Simulation summary

LaPtGa (space group No. 62), DFT-r2SCAN optimised structure, b0 < a0 < c0 / HSE06 / ⟨vF⟩: 5.00 ×10⁵ m/s